Computed values

compound & space group & case & theory & remark & result \\
\hline
NH$_{2}$/NH-terminated β-Si$_{3}$N$_{4}$(0001) (6.0 NH$_{2}$ nm⁻², 6.0 NH nm⁻²) & - & reaction N-H* + SiH(NMe2)3 → N-SiH(NMe2)2* + HNMe2 (first ligand exchange), cell cross-section 1.50 nm² parallel to the surface & transition-state theory on r²SCAN+rVV10 & this method missed its lab check on barriers & log10 of the rate constant of crossing the barrier in s⁻¹ (from the adsorbed state, 100 °C) -6.1; log10 of the rate constant of crossing the barrier in s⁻¹ (from the adsorbed state, 200 °C) -2.2; log10 of the rate constant of crossing the barrier in s⁻¹ (from the adsorbed state, 300 °C) 0.4; log10 of the rate constant of crossing the barrier in s⁻¹ (from the adsorbed state, 400 °C) 2.2 \\
Si dangling bond bonded to two O atoms and one Si atom near the interface between SiO$_{2}$ and Si(001) in model 2 & - & 0.9 Å into the amorphous SiO2 from interface 1, total charge +1, reaction: Si-H → bare Si + H in a nearby bond & HISS & one path at one site in one model; the same calculation in HSE06 missed its lab check & reverse barrier 0.70 eV \\
single interstitial Cu atom in a-HfSiO$_{4}$ & - & charge q = +1, average of all cells & r2SCAN & a learned potential made the glass & Bader charge of Cu (at the start of migration) 0.74 e; net spin moment (at the start of migration) 0 μB; distance from Cu to its nearest atom (at the start of migration) 1.89 Å; strain energy of the glass (at the start of migration) 0.58 eV \\
aqueous cleavage of the Ge-O bond of GeH(GeH3)2-OH (a cluster model of germanium) by HF2⁻ & - & 3 additional explicit H₂O, etchant at 1 mol L⁻¹, associative reaction path & ωB97M-V/SMD//B3LYP-D4 & this method missed its lab check & gas-phase electronic part of the Gibbs energy barrier at 25 °C -20.3 kJ/mol; continuum solvation part of the Gibbs energy barrier at 25 °C 17.5 kJ/mol; zero-point part of the Gibbs energy barrier at 25 °C -2.3 kJ/mol; thermal enthalpy part of the Gibbs energy barrier at 25 °C 0.3 kJ/mol; entropic (-TΔS) part of the Gibbs energy barrier at 25 °C 54.0 kJ/mol \\
amorphous InGaZnO4 & - & O atom (of a hydroxyl; neighbours Ga at 2.11 Å (which has 5 O), Zn at 2.11 Å (6 O), In at 2.19 Å (5 O); H at 0.969 Å; 0.97 Å from the defect) at interstitial H (charge +1; as a hydroxyl; nearest metals Ga at 2.6 Å, In at 2.6 Å, Zn at 2.6 Å, Zn at 2.9 Å and Ga at 3.2 Å) & r2SCAN & not checked against measurements; a learned potential made the glass; includes a lasting rearrangement of the glass; without the cell's charged background, about 0.2 eV higher per unit of positive charge; with the core hole its sign may differ & initial-state O 1s binding-energy shift (relative to its element's mean in the defect-free film) 0.80 eV; initial-state O 1s binding-energy shift (relative to the same atom without the defect) 0.43 eV \\
gaseous SnH(SiH3) & - & name: hydrido(silyl)tin & ωB97M-V//ωB97X-D3(BJ) & not checked against measurements & vertical ionization energy 8.39 eV; adiabatic ionization energy (the cation is rearranged) 7.34 eV; vertical electron affinity 1.45 eV; adiabatic electron affinity 1.56 eV; anion vertical detachment energy 1.61 eV \\
the aqueous equilibrium [Sb(OH)(H2O)4]²⁺ ⇌ [Sb(OH)2(H2O)2]⁺ + H2O + H⁺ & - & - & r²SCAN-D4/SMD//B3LYP-D4 with no outer waters and a literature proton hydration energy & the same calculation in ωB97M-V/SMD missed its lab check; the method's mean absolute error on like measurements is 4.0 log units & pKa at 25 °C -8.0 \\
gas-phase reaction ScCp2(OSiMe3) → ScCp2 + OSiMe3 & - & - & ωB97M(2)//PBE0-D3(BJ) & not checked against measurements & bond dissociation enthalpy at 298 K 531.2 kJ/mol \\
Si$_{0.5}$Ge$_{0.5}$(100)(2×1) with one Cl per dimer atom & - & etch step Cl2(g) → Cl (near the surface, with no covalent bond to it) + Cl (on a further Si), with none of the surface's bonds parted (the first reaction of Cl2 near the Si-Si back bond of (*Si)SiCl3; once the site has reacted with 2 Cl2), simulation cell with a 1.22 nm² cross-section parallel to the surface & transition-state theory on HSE06-D3(BJ)//r²SCAN+rVV10 & r2SCAN+rVV10 missed its lab check on barriers; a higher saddle may lie on the way; a lower path may exist; another bond may react more easily; includes the strain of a crowded layer; one random arrangement of the alloy & log10 of the rate of crossing the barrier in s⁻¹ (from the gas at 1 Torr, per free site, 25 °C) -17.6; log10 of the rate of crossing the barrier in s⁻¹ (from the gas at 1 Torr, per free site, 250 °C) -9.1; log10 of the rate of crossing the barrier in s⁻¹ (from the gas at 1 Torr, per free site, 600 °C) -4.4; log10 of the rate constant of crossing the barrier in s⁻¹ (from the adsorbed state, 25 °C) -11.6; log10 of the rate constant of crossing the barrier in s⁻¹ (from the adsorbed state, 250 °C) -1.7 \\
alpha-quartz germania & P3$_{1}$21, #152 & H-vacancy pair (H$_{i}$–V$_{Ge}$), minimum-energy configuration at every charge state & r2SCAN & the supercell may bias an open shell's anisotropy; not checked against measurements & slope of the formation energy with tensile biaxial strain in the (001) plane (charge 0) 75 meV/%; slope of the formation energy with tensile strain under uniaxial stress along [100] (charge 0, minimum over orientations) -19 meV/%; slope of the formation energy with tensile strain under uniaxial stress along [100] (charge 0, maximum over orientations) 105 meV/% \\
reaction Mo(PhEt)2(g) + 11 CH3OH(g) → Mo(s) + 11 CO(g) + 16 CH4(g) & - & PhEt: ethylbenzene & r²SCAN+rVV10//rev-vdW-DF2 & this method missed its lab check, putting depositions too far uphill & electronic reaction energy 1.23 eV; reaction free energy with each gas at 1 bar (200 °C) -10.51 eV; reaction free energy with each gas at 1 bar (300 °C) -12.61 eV; reaction free energy with each gas at 1 bar (400 °C) -14.68 eV \\
single gas-phase pair of neutral B and Ne atoms & - & lowest state identified, spin-unrestricted SCF & scalar-relativistic r²SCAN & - & expectation value of S² (2 Å apart) 0.76; expectation value of S² (2.2 Å apart) 0.76; expectation value of S² (2.4 Å apart) 0.76; expectation value of S² (2.6 Å apart) 0.76 \\
fourth transition state in the aqueous cleavage of the Si-Si bond of SiH2-SiH2 in the ring SiH2(SiH2)3 (a cluster model of amorphous silicon) by F⁻ & - & 3 further explicit waters, etchant at 1 mol/L, associative path; at this point: H transfer & ωB97M-V/SMD//B3LYP-D4 & - & intrinsic atomic orbital charge on the central Si 0.89 e; intrinsic atomic orbital charge on the leaving Si -0.13 e \\
Si–O bond-breaking step in the wet etching of SiO$_{2}$ (modeled by the SiF$_{3}$-OSi(OH)$_{3}$ cluster) by aqueous HF with acetic acid & - & with 3 extra water molecules treated explicitly, 1 mol L⁻¹ preassembled etchant, via an associative pathway & PBE0-D3(BJ)/SMD//B3LYP-D4 & this method missed its lab check & Gibbs energy of the third intermediate relative to the separated reactants (adduct, 25 °C) 11.8 kJ/mol; Gibbs energy of the fourth transition state relative to the separated reactants (Si-O breaks, 25 °C) 19.5 kJ/mol; Gibbs energy of the product complex relative to the separated reactants (25 °C) 8.9 kJ/mol \\
amorphous HfO$_{2}$ film surface with an areal OH density of 6.7/nm² & - & inhibitor layer of butylamine (bound by BuNH2 + OH* → C4H10N* + H2O), cell footprint 1.19 nm² & optB88-vdW//r²SCAN+rVV10 & r2SCAN+rVV10 missed its lab check on layers' densities and losses; one patch of a glass that a learned potential made; the full layer is unfavourable at 200 °C and 100 Pa & reaction energy per added molecule (from 3.3 to 4.2 per nm²) 0.26 eV; reaction energy per added molecule (from 4.2 to 5 per nm²) 0.93 eV \\
periclase (magnesium oxide) & - & Ni at the Mg position (Ni$_{Mg}$) & r2SCAN & - & local moment on the Ni atom (charge -1, in its PAW sphere) 0.93 μB \\